MgZn5S4Se2 (P3m1), neutral V(Zn) (site 5 of 5), 36-atom cell by DFT (r2SCAN) (remark: doubtful: the moment doesn't fit the electron count, so bands are partly filled on this k-mesh) -> calculated largest energy gap near the Fermi level 2.050 eV, calculated energy gap between occupied and unoccupied states 0.000 eV